We ran DFT (LDA) on Ir1 La2 Lu4 Te2 (space group Amm2) (remark: doubtful: it includes the strain energy of another functional's geometry) and found that its formation energy is -0.75 eV per atom. When a substitutional Ag impurity at the Pd site (AgPd) (5-fold site) in In1 La2 Pd3 Si4 (space group P-4m2) (1 in every 12 substituted) is calculated with PET-OMat-S (machine-learned potential), the substitution energy is 1.69 eV. We ran DFT (r2SCAN) on a neutral P vacancy defect (VP) (site 4 of 5) in As1 Ga1 In5 P5 (space group Pmm2) (24 atoms per supercell) (remark: doubtful: the moment doesn't fit the electron count, so bands are partly filled on this k-mesh) and found that its net spin moment of the cell is 0.852 μB and its largest spin moment on one atom is 0.104 μB. We ran DFT (r2SCAN) on a substitutional In impurity at the Pd site (InPd) in Pd1 Si1 Zr1 (space group Pnma) (1 in every 8 substituted) and found that its substitution energy is 2.41 eV.